## rhombohedral CoNiSi₄ in R3̄m, #166, (011̄5) face, nonmagnetic calculation
DFT (r2SCAN) results
surface energy σ: 1.74 J/m²

## triclinic Lu₈FeGe₃O₂₀ in P1, #1
HSEsol results
formation energy from the elements: -3.00 eV/atom